Within ωB97M(2)//PBE0-D3(BJ), the gas-phase reaction TeH(iPr) → TeH + iPr (remark: spin-orbit coupling is treated only roughly) is found to have a bond dissociation enthalpy, ΔH_298 of 212.1 kJ mol⁻¹.

the gas-phase reaction NbF2 → NbF + F was studied in CCSD(T)//PBE0-D3(BJ) (remark: not checked against measurements), where its bond dissociation enthalpy, ΔH_298 equals 652.1 kJ mol⁻¹.

Within ωB97M(2)//PBE0-D3(BJ), the gas-phase reaction ZnF → Zn + F is found to have a bond dissociation enthalpy, ΔH_298 of 287.0 kJ mol⁻¹.

Within r2SCAN-D4//PBE0-D3(BJ), the gas-phase reaction ZrCl4(NCMe) → ZrCl4 + MeCN (NCMe: acetonitrile) (remark: not checked against measurements) is found to have a bond dissociation enthalpy, ΔH_298 of 65.7 kJ mol⁻¹.

the gas-phase reaction PbMe2 → PbMe + Me was studied in r2SCAN-D4//PBE0-D3(BJ) (remark: spin-orbit coupling is treated only roughly), where its bond dissociation enthalpy, ΔH_298 equals 162.2 kJ mol⁻¹.

the gas-phase reaction BMe3(OMe2) → BMe3 + Me2O was studied in r2SCAN-D4//PBE0-D3(BJ) (remark: this method missed its lab check), where its bond dissociation enthalpy, ΔH_298 equals 17.3 kJ mol⁻¹.

the gas-phase reaction HfCl(NMe2)3 → Hf(NMe2)3 + Cl was studied in CCSD(T)//PBE0-D3(BJ) (remark: not checked against measurements), where its bond dissociation enthalpy, ΔH_298 equals 543.3 kJ mol⁻¹.

the gas-phase reaction GaEt3(NMe3) → GaEt3 + NMe3 was studied in PBE0-D3(BJ) (remark: this method missed its lab check), where its bond dissociation enthalpy, ΔH_298 equals 78.1 kJ mol⁻¹ and its ΔS_rxn at 298 K and 1 bar equals 171 J/(mol K).

the gas-phase reaction SnMe3 → SnMe2 + Me was studied in PBE0-D3(BJ), where its bond dissociation enthalpy, ΔH_298 equals 170.1 kJ mol⁻¹ and its ΔS_rxn at 298 K and 1 bar equals 146 J/(mol K).

Within ωB97M(2)//PBE0-D3(BJ), the gas-phase reaction Hf(NMe2)3(NEtMe) → Hf(NMe2)3 + NEtMe (remark: not checked against measurements) is found to have a bond dissociation enthalpy, ΔH_298 of 400.9 kJ mol⁻¹.

Within CCSD(T)//PBE0-D3(BJ), the gas-phase reaction SbH2I → SbH2 + I is found to have a bond dissociation enthalpy, ΔH_298 of 202.8 kJ mol⁻¹.

the gas-phase reaction MoF5(OMe) → MoF5 + OMe was studied in PBE0-D3(BJ) (remark: not checked against measurements), where its bond dissociation enthalpy, ΔH_298 equals 249.3 kJ mol⁻¹ and its ΔS_rxn at 298 K and 1 bar equals 181 J/(mol K).

the gas-phase reaction Cu(dmap) → Cu + dmap (dmap: 1-dimethylamino-2-propoxo) was studied in r2SCAN-D4//PBE0-D3(BJ) (remark: not checked against measurements), where its bond dissociation enthalpy, ΔH_298 equals 279.6 kJ mol⁻¹.

Within r2SCAN-D4//PBE0-D3(BJ), the gas-phase reaction Cu(acac)(C2Me2) → Cu(acac) + butyne (C2Me2: 2-butyne, acac: acetylacetonato, butyne: 2-butyne) (remark: this method missed its lab check) is found to have a bond dissociation enthalpy, ΔH_298 of 195.3 kJ mol⁻¹.

Within ωB97M-V//PBE0-D3(BJ), the gas-phase reaction SiF4(AsH3) → SiF4 + AsH3 (remark: not checked against measurements; a ligand is only loosely held) is found to have a bond dissociation enthalpy, ΔH_298 of 2.8 kJ mol⁻¹, a Gibbs free energy change of the reaction at 298 K and 1 bar of -25 kJ mol⁻¹, a Gibbs free energy change of the reaction at 500 K and 1 bar of -48 kJ mol⁻¹ and a Gibbs free energy change of the reaction at 700 K and 1 bar of -71 kJ mol⁻¹.

the gas-phase reaction BCl2(NMe2) → BCl2 + NMe2 was studied in PBE0-D3(BJ) (remark: not checked against measurements), where its bond dissociation enthalpy, ΔH_298 equals 505.8 kJ mol⁻¹ and its ΔS_rxn at 298 K and 1 bar equals 196 J/(mol K).

the gas-phase reaction GeH2(OH2) → GeH2 + H2O was studied in ωB97M-V//PBE0-D3(BJ) (remark: not checked against measurements), where its bond dissociation enthalpy, ΔH_298 equals 50.5 kJ mol⁻¹, its Gibbs free energy change of the reaction at 298 K and 1 bar equals 17 kJ mol⁻¹, its Gibbs free energy change of the reaction at 500 K and 1 bar equals -7 kJ mol⁻¹ and its Gibbs free energy change of the reaction at 700 K and 1 bar equals -29 kJ mol⁻¹.

the gas-phase reaction BH2(OMe) → BH(OMe) + H was studied in ωB97M(2)//PBE0-D3(BJ) (remark: not checked against measurements), where its bond dissociation enthalpy, ΔH_298 equals 437.0 kJ mol⁻¹.

Within r2SCAN-D4//PBE0-D3(BJ), the gas-phase reaction RuF3 → RuF2 + F (remark: not checked against measurements; spin-orbit coupling is treated only roughly) is found to have a bond dissociation enthalpy, ΔH_298 of 343.7 kJ mol⁻¹.

the gas-phase reaction Si(vinyl)F3 → SiF3 + vinyl was studied in CCSD(T)//PBE0-D3(BJ) (remark: not checked against measurements), where its bond dissociation enthalpy, ΔH_298 equals 451.9 kJ mol⁻¹.

the gas-phase reaction NbCl4(OEt) → NbCl4 + OEt was studied in ωB97M-V//PBE0-D3(BJ) (remark: not checked against measurements; unsure, as CCSD(T) disagrees), where its bond dissociation enthalpy, ΔH_298 equals 305.3 kJ mol⁻¹, its Gibbs free energy change of the reaction at 298 K and 1 bar equals 249 kJ mol⁻¹, its Gibbs free energy change of the reaction at 500 K and 1 bar equals 210 kJ mol⁻¹ and its Gibbs free energy change of the reaction at 700 K and 1 bar equals 171 kJ mol⁻¹.

Within r2SCAN-D4//PBE0-D3(BJ), the gas-phase reaction InMe3(py) → InMe3 + pyridine (py: pyridine) (remark: this method missed its lab check) is found to have a bond dissociation enthalpy, ΔH_298 of 72.3 kJ mol⁻¹.

Within CCSD(T)//PBE0-D3(BJ), the gas-phase reaction BiI3 → BiI2 + I (remark: not checked against measurements) is found to have a bond dissociation enthalpy, ΔH_298 of 180.0 kJ mol⁻¹.

Within ωB97M(2)//PBE0-D3(BJ), the gas-phase reaction Ge(allyl)Cl3 → GeCl3 + allyl (remark: not checked against measurements) is found to have a bond dissociation enthalpy, ΔH_298 of 272.8 kJ mol⁻¹.

the gas-phase reaction Fe(CO)4 → Fe(CO)3 + CO was studied in r2SCAN-D4//PBE0-D3(BJ) (remark: this method missed its lab check; a ground state's spin is unsure), where its bond dissociation enthalpy, ΔH_298 equals 164.9 kJ mol⁻¹.

Within r2SCAN-D4//PBE0-D3(BJ), the gas-phase reaction Nb(NtBu)(OMe)3 → Nb(NtBu)(OMe)2 + OMe (remark: not checked against measurements) is found to have a bond dissociation enthalpy, ΔH_298 of 427.2 kJ mol⁻¹.

Within r2SCAN-D4//PBE0-D3(BJ), the gas-phase reaction AlH2Et → AlH2 + Et (remark: not checked against measurements) is found to have a bond dissociation enthalpy, ΔH_298 of 290.0 kJ mol⁻¹.

the gas-phase reaction CuCl(CNMe) → CuCl + CNMe (CNMe: methyl isocyanide) was studied in ωB97M-V//PBE0-D3(BJ) (remark: this method missed its lab check; unsure, as CCSD(T) disagrees), where its bond dissociation enthalpy, ΔH_298 equals 201.6 kJ mol⁻¹, its Gibbs free energy change of the reaction at 298 K and 1 bar equals 157 kJ mol⁻¹, its Gibbs free energy change of the reaction at 500 K and 1 bar equals 126 kJ mol⁻¹ and its Gibbs free energy change of the reaction at 700 K and 1 bar equals 95 kJ mol⁻¹.

Within ωB97M-V//PBE0-D3(BJ), the gas-phase reaction ZrCl(OMe)3 → ZrCl(OMe)2 + OMe (remark: not checked against measurements) is found to have a bond dissociation enthalpy, ΔH_298 of 469.6 kJ mol⁻¹, a Gibbs free energy change of the reaction at 298 K and 1 bar of 414 kJ mol⁻¹, a Gibbs free energy change of the reaction at 500 K and 1 bar of 373 kJ mol⁻¹ and a Gibbs free energy change of the reaction at 700 K and 1 bar of 332 kJ mol⁻¹.

Within r2SCAN-D4//PBE0-D3(BJ), the gas-phase reaction SbCl2(SMe) → SbCl2 + SMe (remark: not checked against measurements) is found to have a bond dissociation enthalpy, ΔH_298 of 239.0 kJ mol⁻¹.

the gas-phase reaction In(nacnac) → In + nacnac (nacnac: N,N'-dimethyl-2,4-pentanediiminato) was studied in PBE0-D3(BJ) (remark: not checked against measurements; spin-orbit coupling is treated only roughly), where its bond dissociation enthalpy, ΔH_298 equals 321.7 kJ mol⁻¹ and its ΔS_rxn at 298 K and 1 bar equals 160 J/(mol K).

the gas-phase reaction BiCl2 → BiCl + Cl was studied in ωB97M-V//PBE0-D3(BJ) (remark: not checked against measurements; spin-orbit coupling is treated only roughly), where its bond dissociation enthalpy, ΔH_298 equals 259.9 kJ mol⁻¹, its Gibbs free energy change of the reaction at 298 K and 1 bar equals 230 kJ mol⁻¹, its Gibbs free energy change of the reaction at 500 K and 1 bar equals 209 kJ mol⁻¹ and its Gibbs free energy change of the reaction at 700 K and 1 bar equals 187 kJ mol⁻¹.